Computed values

Ga16BiAs11P4 [I-42m]
functional: HSE06 with spin-orbit coupling
spin splitting at the conduction edge in HSE06: 0.000 meV
linear coefficient of the conduction edge's spin splitting in HSE06: 0.00 eV Å
share of Rashba's pattern in the conduction edge's spins in HSE06: 0.00 %
valley splitting of the valence edge in HSE06: 0.000 meV
excess of the least direct gap over the band gap with spin-orbit coupling in HSE06: 0.00 eV

Ga2TeS2 [I4_1md]
functional: r2SCAN+rVV10
magnetic moment: 0.00 μB per atom